First-principles data

ZnY6Te2 (space group P-62m), neutral V_Y (11-fold site), 27-atom cell, from the pure elements by r2SCAN+SOC -> defect formation energy 1.47 eV
(110)-oriented AgMgP surface (space group F-43m), 4.3 Å film by HSE12s -> electron affinity 3.36 eV
KCsS2 (space group P-62m) by DFT (r2SCAN) (remark: doubtful) -> hole mass (harmonic mean over directions) 2.929 m_e
(010)-oriented NiPt5 surface (space group Cmmm), 5.8 Å film by DFT (r2SCAN) -> computed band gap 0.00 eV
Al2Cu2Se2TeS (space group P1) by MS0 -> hole mass (harmonic mean over directions) 0.465 m_e, energy of mixing from CuAlSeTe and CuAlSeS in the Cc structure 18.78 meV/atom
Mg4SrBa5 (space group P4/mmm), Li_Mg (site 1 of 2), 1 in 16 by hybrid DFT (HSE06) -> substitution energy 0.17 eV
In3PtY4, slab model of the (110) surface, about 10 Å thick (on the ordered crystal's own axes), with Sc for the outermost Y by HISS -> work function 3.86 eV
rutile SnO2 (space group P42/mnm), Pd substituting for Sn, 1 in 8 by hybrid DFT (HSE06) -> lattice constant a 4.723 Å, lattice constant c 3.179 Å, mean distance from the doped site to its 6 nearest neighbours 2.001 Å, change in volume per atom -1.653 %
Al2Mo5Ti (space group P-4m2), neutral Ti_Al, 32-atom cell by DFT (r2SCAN) -> density of states within about 0.4 eV of the Fermi level 0.576 states/eV per atom
WReS4 (space group P-1), sheet, 1 layer by TM (remark: doubtful: the gap is so narrow that the bands may be crossed or inverted) -> computed smallest direct gap 0.279 eV
moissanite-6H (SiC), Cd_Si (site 3 of 3), 1 in 24 by r2SCAN+D3(BJ) -> substitution energy 6.02 eV
Al2Cu5Si (space group I4/mmm) by MACE-MPA-0 (machine-learned potential) -> elastic constant C44 55.95 GPa, Poisson's ratio (Hill average) 0.353, longitudinal speed of sound in a polycrystal 5.316 km/s, transverse speed of sound in a polycrystal 2.535 km/s, elastic Debye temperature 364.5 K